| Crystal | Space group | Case | Functional | Remark | Result | measured |
|---|---|---|---|---|---|---|
| cubic Al4 Nb1 Zr1 | F-43m, cubic | - | r2SCAN | - | a-axis lattice constant 7.363 angstrom | - |
| K2PdNiH6 | P-3m1 | Fe substituting for Ni, 1 in 6 | r2SCAN | - | a-axis lattice constant 5.618 angstrom; c-axis length 4.978 angstrom; average distance from the impurity site to the 6 nearest atoms 1.656 angstrom; atomic volume change ΔΩ/Ω$_0$ 0.319 % | - |
| orthorhombic Al1 Au2 U1 | Pnma, orthorhombic | - | PBEsol | not the ground state | a-axis lattice constant 8.516 angstrom; length of lattice vector b 6.752 angstrom; c-axis length 5.437 angstrom | - |
| Sc12Al4PO23 | P1 | - | HSE06 | - | a-axis lattice constant 8.419 angstrom; length of lattice vector b 8.560 angstrom; c-axis length 8.581 angstrom | - |
| MgCd2Zn3Te6 | Cm | - | r2SCAN | - | a-axis lattice constant 14.91 angstrom; length of lattice vector b 4.465 angstrom; c-axis length 12.62 angstrom | - |
| tetragonal C1 Co1 La2 Pd1 | P4/mmm, tetragonal | - | r2SCAN | - | a-axis lattice constant 5.317 angstrom; c-axis length 3.599 angstrom | - |
| Nb6VPd | I4/mmm | Pt substituting for Pd, 1 in 4 | r2SCAN | - | a-axis lattice constant 4.604 angstrom; c-axis length 12.90 angstrom; average distance from the impurity site to the 8 nearest atoms 2.800 angstrom; atomic volume change ΔΩ/Ω$_0$ -0.011 % | - |
| NbMo2SiC4 | P3m1 | As substituting for C (next to 3 Nb and 1 Si), 1 in 16 | r2SCAN | - | a-axis lattice constant 3.214 angstrom; c-axis length 11.45 angstrom; average distance from the impurity site to the 4 nearest atoms 2.435 angstrom; atomic volume change ΔΩ/Ω$_0$ 2.119 % | - |
| rhombohedral Ba3 Bi1 Na1 O6 | R-3c, rhombohedral | - | HSE06 | - | a-axis lattice constant 10.40 angstrom; c-axis length 12.11 angstrom | - |
| tetragonal Co2 Mo1 Ni1 | I-4m2, tetragonal | - | PBEsol | - | a-axis lattice constant 3.529 angstrom; c-axis length 7.259 angstrom | - |
| monoclinic Sb8 Te3 | C2/m, monoclinic | - | r2SCAN+rVV10 | - | a-axis lattice constant 7.476 angstrom; length of lattice vector b 4.325 angstrom; c-axis length 21.70 angstrom; crystallographic density D$_x$ 6.462 g/cm^3; nearest-neighbor distance averaged over all atoms 2.979 angstrom; mean interatomic distance between tellurium and its 3 nearest neighbouring atoms 3.067 angstrom | - |
| Pd25Ge9 | P-3 | - | r2SCAN | - | a-axis lattice constant 7.408 angstrom; c-axis length 10.64 angstrom | a = 7.35, c = 10.6 Å (X-ray diffraction) |
| monoclinic K2 S3 Ti1 | C2/c, monoclinic | substitutional Sc on the Ti site, on 1 of 4 sublattice sites | r2SCAN | - | a-axis lattice constant 11.86 angstrom; length of lattice vector b 8.509 angstrom; c-axis length 6.384 angstrom; average distance from the impurity site to the 5 nearest atoms 2.499 angstrom; atomic volume change ΔΩ/Ω$_0$ 1.068 % | - |
| pyrite-type PtN$_2$ | - | substitutional Al on the Pt site, on 1 of 16 sublattice sites | r2SCAN | - | a-axis lattice constant 4.816 angstrom; average distance from the impurity site to the 6 nearest atoms 2.046 angstrom; atomic volume change ΔΩ/Ω$_0$ -0.282 % | - |
| orthorhombic Ag1 Bi1 Ca1 | Cmc2$_1$, orthorhombic | - | r2SCAN | - | a-axis lattice constant 4.849 angstrom; length of lattice vector b 8.406 angstrom; c-axis length 7.835 angstrom | - |
| CsC2N5 | C2/c | Ge substituting for C (3-fold site), 6.25% Ge | r2SCAN | - | a-axis lattice constant 8.418 angstrom; length of lattice vector b 11.32 angstrom; c-axis length 6.911 angstrom; average distance from the impurity site to the 3 nearest atoms 1.818 angstrom; atomic volume change ΔΩ/Ω$_0$ 2.065 % | - |
| La2Pd2In | P4/mbm | Pt substituting for Pd, 1 in 12 | r2SCAN | - | a-axis lattice constant 7.947 angstrom; c-axis length 3.936 angstrom; average distance from the impurity site to the 9 nearest atoms 3.059 angstrom; atomic volume change ΔΩ/Ω$_0$ -0.002 % | - |
| monoclinic N6 Zn1 | C2, monoclinic | substitutional F on the N site (site 4 of 8), 8.33% F substitution | HSE06 | - | a-axis lattice constant 11.14 angstrom; c-axis length 7.277 angstrom; average distance from the impurity site to the 2 nearest atoms 1.516 angstrom; atomic volume change ΔΩ/Ω$_0$ -0.428 % | - |
| InGaCuO4 | Cm | - | r2SCAN | doubtful: a label or description may not fit the structure that was computed | a-axis lattice constant 5.890 angstrom; length of lattice vector b 3.400 angstrom; c-axis length 8.348 angstrom | - |
| rhombohedral O3 Sn1 Sr1 | R-3c, rhombohedral | - | PBEsol | - | a-axis lattice constant 5.763 angstrom; c-axis length 13.87 angstrom; crystallographic density D$_x$ 6.351 g/cm^3; nearest-neighbor distance averaged over all atoms 2.149 angstrom; mean interatomic distance between strontium and its 3 nearest neighbouring atoms 2.496 angstrom | O3 Sn1 Sr1 (perovskite, Pnma): density 6.434 g/cm³ (from unit-cell volume) |
| BeCu | Pm-3m | - | r2SCAN | - | a-axis lattice constant 2.672 angstrom; crystallographic density D$_x$ 6.316 g/cm^3; nearest-neighbor distance averaged over all atoms 2.314 angstrom; minimum nearest-neighbour distance 2.314 angstrom | a = 2.7 Å (CsCl type, 298 K) |
| orthorhombic Cd1 S3 Se1 Zn3 | Pmm2, orthorhombic | substitutional As on the Se site, on 1 of 4 sublattice sites | r2SCAN | - | a-axis lattice constant 3.918 angstrom; length of lattice vector b 3.888 angstrom; c-axis length 11.38 angstrom; average distance from the impurity site to the 4 nearest atoms 2.408 angstrom; atomic volume change ΔΩ/Ω$_0$ -0.101 % | - |
| monoclinic Mg5 Ni1 O6 | C2/m, monoclinic | - | r2SCAN | - | a-axis lattice constant 5.129 angstrom; length of lattice vector b 8.882 angstrom; c-axis length 5.127 angstrom | - |
| tetragonal Pt7 V1 | I4/mmm, tetragonal | - | r2SCAN | - | a-axis lattice constant 3.908 angstrom; c-axis length 15.73 angstrom; crystallographic density D$_x$ 19.58 g/cm^3; nearest-neighbor distance averaged over all atoms 2.729 angstrom; minimum nearest-neighbour distance 2.716 angstrom | - |